Relaxed structures from a DFT study of these cases:
- Si(NCO)4 adsorbed on a full inhibitor layer of (dimethylamino)trimethylsilane (bound by SiMe3(NMe2) → SiC5H14N* + ½ H2; 2.0 per nm²) on bare Mo(110)
- the reaction Si(NCO)4 → Si(NCO)3* + NCO* at a full inhibitor layer of (dimethylamino)trimethylsilane (bound by SiMe3(NMe2) → SiC5H14N* + ½ H2; 2.0 per nm²) on bare Mo(110)
- the reaction Si(NCO)4 → Si(NCO)4* (between the inhibitors) at a full inhibitor layer of (dimethylamino)trimethylsilane (bound by SiMe3(NMe2) → SiC5H14N* + ½ H2; 2.0 per nm²) on bare Mo(110)
- Si(NCO)4 adsorbed on a full inhibitor layer of (dimethylamino)trimethylsilane (bound by SiMe3(NMe2) → SiC5H14N* + ½ H2; 2.0 per nm²), less one molecule per cell, on bare Mo(110)
- the reaction Si(NCO)4 → Si(NCO)3* + NCO* at a full inhibitor layer of (dimethylamino)trimethylsilane (bound by SiMe3(NMe2) → SiC5H14N* + ½ H2; 2.0 per nm²), less one molecule per cell, on bare Mo(110)

They can include metastable forms and reference structures, such as a clean host or a free molecule. Learned potentials proposed many of the starting structures, and made any amorphous part.

A slab (C14H28Mo88N6O4Si3), relaxed in r2SCAN+rVV10 with the first 44 atoms held:
143
Lattice="12.9631 0 0 -6.1003 11.8623 0 0 0 25" pbc="T T F"
Mo 6.482 0 6
Mo 9.15 0.539 6
Mo 11.819 1.078 6
Mo 1.525 1.618 6
Mo 4.194 2.157 6
Mo 6.863 2.696 6
Mo 9.532 3.235 6
Mo -0.762 3.774 6
Mo 1.906 4.314 6
Mo 4.575 4.853 6
Mo 7.244 5.392 6
Mo -3.05 5.931 6
Mo -0.381 6.47 6
Mo 2.288 7.01 6
Mo 4.957 7.549 6
Mo 7.625 8.088 6
Mo -2.669 8.627 6
Mo 0 9.166 6
Mo 2.669 9.706 6
Mo 5.338 10.245 6
Mo -4.957 10.784 6
Mo -2.288 11.323 6
Mo 0 0 8.223
Mo 2.669 0.539 8.223
Mo 5.338 1.078 8.223
Mo 8.007 1.618 8.223
Mo 10.676 2.157 8.223
Mo 0.381 2.696 8.223
Mo 3.05 3.235 8.223
Mo 5.719 3.774 8.223
Mo 8.388 4.314 8.223
Mo -1.906 4.853 8.223
Mo 0.763 5.392 8.223
Mo 3.431 5.931 8.223
Mo 6.1 6.47 8.223
Mo 8.769 7.01 8.223
Mo -1.525 7.549 8.223
Mo 1.144 8.088 8.223
Mo 3.813 8.627 8.223
Mo 6.482 9.166 8.223
Mo -3.813 9.706 8.223
Mo -1.144 10.245 8.223
Mo 1.525 10.784 8.223
Mo 4.194 11.323 8.223
Mo 6.475 0.028 10.439
Mo -0.744 3.774 10.432
Mo 4.618 4.827 10.409
Mo 7.612 8.095 10.413
Mo -0.033 9.177 10.409
Mo 2.683 9.669 10.431
Mo 9.146 0.522 10.466
Mo 11.823 1.085 10.456
Mo 1.544 1.626 10.463
Mo 4.166 2.139 10.491
Mo 6.894 2.702 10.487
Mo 9.54 3.229 10.467
Mo 1.913 4.326 10.488
Mo 7.259 5.403 10.462
Mo 9.889 5.915 10.467
Mo -0.4 6.461 10.457
Mo 2.28 6.992 10.456
Mo 4.974 7.53 10.48
Mo -2.685 8.609 10.455
Mo 5.321 10.238 10.475
Mo -4.94 10.788 10.495
Mo -2.294 11.332 10.471
Mo -1.193 10.234 12.526
Mo 12.942 0.037 12.557
Mo 10.672 2.136 12.593
Mo 0.386 2.676 12.61
Mo 3.097 3.286 12.606
Mo 5.725 3.821 12.551
Mo -1.902 4.857 12.586
Mo 3.434 5.924 12.646
Mo 6.104 6.477 12.581
Mo 8.814 6.94 12.608
Mo -1.534 7.597 12.611
Mo 1.049 8.08 12.556
Mo -3.807 9.698 12.581
Mo 1.485 10.764 12.551
Mo 5.347 1.055 12.654
Mo 8.042 1.659 12.652
Mo 3.705 8.633 12.679
Mo 6.501 9.107 12.684
Mo 4.271 11.365 12.668
Mo 8.34 4.255 12.806
Mo 0.725 5.382 12.755
Mo 2.72 0.575 12.895
C 2.165 6.633 14.212
C 5.211 9.849 14.193
C -2.654 6.392 14.322
N 2.214 8.04 14.339
C 1.129 11.822 14.251
C 1.94 2.423 14.39
N 3.915 10.12 14.39
O 6.765 1.152 14.514
H -1.986 5.467 14.511
H 0.922 2.918 14.572
H 2.63 3.256 14.712
O 1.227 5.923 14.783
H -1.998 7.183 14.775
H -3.321 9.548 14.825
O 6.137 9.405 14.939
N 1.378 10.795 15.025
H -1.322 10.761 15.143
N 8.429 4.302 15.183
Si 2.477 9.526 15.193
H -4.923 10.307 15.182
N -3.252 11.629 15.182
H 6.856 7.107 15.336
H 12.589 0.323 15.411
H 8.917 2.249 15.392
H 10.314 3.333 15.401
H 6.37 4.835 15.35
C -3.863 10.32 15.421
H 4.763 0.633 15.51
H 6.719 3.099 15.499
C 9.282 3.217 15.739
Si 9.07 5.936 15.665
C -1.863 11.558 15.671
Si 1.945 1.191 15.789
C 7.067 4.1 15.753
C 7.653 7.06 16.079
H 8.006 8.084 16.201
C 0.214 0.695 16.256
H -3.733 10.005 16.467
H -0.307 1.578 16.64
H -1.84 11.315 16.742
H 9.255 3.227 16.835
H 7.085 4.189 16.849
N 2.768 9.201 16.845
H 3.823 2.279 17.014
H 7.216 6.751 17.035
H -5.9 11.791 17.036
H -1.999 5.17 17.13
C -2.905 5.766 17.25
C 2.822 1.923 17.264
C 3.445 8.484 17.536
H 2.249 2.785 17.618
H -2.595 6.768 17.562
H 2.908 1.217 18.094
H 9.469 5.343 18.066
O 4.07 7.822 18.266

A slab (C14H28Mo88N6O4Si3), relaxed in r2SCAN+rVV10 with the first 44 atoms held:
143
Lattice="12.9631 0 0 -6.1003 11.8623 0 0 0 25" pbc="T T F"
Mo 6.482 0 6
Mo 9.15 0.539 6
Mo 11.819 1.078 6
Mo 1.525 1.618 6
Mo 4.194 2.157 6
Mo 6.863 2.696 6
Mo 9.532 3.235 6
Mo -0.762 3.774 6
Mo 1.906 4.314 6
Mo 4.575 4.853 6
Mo 7.244 5.392 6
Mo -3.05 5.931 6
Mo -0.381 6.47 6
Mo 2.288 7.01 6
Mo 4.957 7.549 6
Mo 7.625 8.088 6
Mo -2.669 8.627 6
Mo 0 9.166 6
Mo 2.669 9.706 6
Mo 5.338 10.245 6
Mo -4.957 10.784 6
Mo -2.288 11.323 6
Mo 0 0 8.223
Mo 2.669 0.539 8.223
Mo 5.338 1.078 8.223
Mo 8.007 1.618 8.223
Mo 10.676 2.157 8.223
Mo 0.381 2.696 8.223
Mo 3.05 3.235 8.223
Mo 5.719 3.774 8.223
Mo 8.388 4.314 8.223
Mo -1.906 4.853 8.223
Mo 0.763 5.392 8.223
Mo 3.431 5.931 8.223
Mo 6.1 6.47 8.223
Mo 8.769 7.01 8.223
Mo -1.525 7.549 8.223
Mo 1.144 8.088 8.223
Mo 3.813 8.627 8.223
Mo 6.482 9.166 8.223
Mo -3.813 9.706 8.223
Mo -1.144 10.245 8.223
Mo 1.525 10.784 8.223
Mo 4.194 11.323 8.223
Mo 6.464 0.034 10.43
Mo 9.548 3.239 10.449
Mo -0.749 3.764 10.429
Mo 4.602 4.823 10.426
Mo 7.616 8.098 10.416
Mo -0.015 9.189 10.431
Mo -2.296 11.33 10.443
Mo 9.13 0.529 10.47
Mo 11.816 1.088 10.458
Mo 1.536 1.625 10.467
Mo 4.169 2.148 10.461
Mo 6.886 2.709 10.471
Mo 1.895 4.31 10.486
Mo 7.252 5.402 10.465
Mo 9.89 5.92 10.465
Mo -0.389 6.468 10.467
Mo 2.285 7.001 10.45
Mo 4.976 7.541 10.462
Mo -2.679 8.612 10.459
Mo 2.663 9.695 10.485
Mo 5.315 10.237 10.469
Mo -4.956 10.779 10.48
Mo -0.001 0.071 12.54
Mo -1.165 10.179 12.538
Mo 5.329 1.054 12.591
Mo 8.091 1.672 12.581
Mo 10.678 2.162 12.585
Mo 3.035 3.266 12.644
Mo 5.715 3.794 12.554
Mo -1.922 4.839 12.579
Mo 3.435 5.878 12.609
Mo 6.109 6.477 12.558
Mo 8.82 6.944 12.61
Mo -1.529 7.583 12.619
Mo 1.07 8.1 12.618
Mo -3.796 9.692 12.586
Mo 2.71 0.489 12.706
Mo 0.435 2.662 12.698
Mo 0.693 5.381 12.692
Mo 3.765 8.607 12.659
Mo 6.501 9.12 12.697
Mo 1.397 10.811 12.704
Mo 4.246 11.335 12.68
Mo 8.325 4.265 12.795
N 6.998 0.659 14.16
C 2.108 6.465 14.189
C 5.135 9.805 14.204
C -2.614 6.396 14.328
N 2.469 7.791 14.304
N 3.837 10.068 14.408
H -1.964 5.458 14.508
C 1.65 2.947 14.606
H 2.746 3.22 14.724
Si 2.183 9.47 14.717
O 1.105 5.933 14.804
H -1.943 7.17 14.788
O 6.104 9.414 14.926
H 12.311 0.281 15.044
H -3.196 9.976 14.976
N 2.628 0.208 15.088
H 1.185 3.819 15.085
N 8.448 4.35 15.185
H -4.911 10.494 15.153
H -1.447 11.518 15.204
H 8.996 2.301 15.322
H 6.667 3.215 15.348
C 6.998 0.724 15.376
H 4.355 1.397 15.421
H 10.343 3.419 15.434
H 6.423 4.959 15.418
H 6.938 7.213 15.354
C -3.886 10.702 15.455
C 3.983 0.397 15.653
Si 1.493 1.48 15.725
C 9.304 3.265 15.732
C 7.082 4.151 15.731
Si 9.116 5.972 15.677
C -0.215 0.759 15.928
C 7.742 7.148 16.086
H 12.07 1.576 16.192
H 8.147 8.159 16.174
N 1.741 9.645 16.38
O 6.953 0.8 16.542
H -3.796 10.535 16.539
H 12.73 0.027 16.741
H 3.988 0.248 16.739
H 9.237 3.226 16.825
H 7.098 4.094 16.828
C 0.709 9.665 17.003
H -1.957 5.176 17.134
H 7.313 6.882 17.057
C -2.858 5.779 17.258
C 2.035 1.947 17.459
H 3 2.457 17.48
H -2.54 6.777 17.576
O -0.265 9.695 17.649
H 1.294 2.637 17.873
H 2.087 1.086 18.131
H 9.513 5.355 18.073
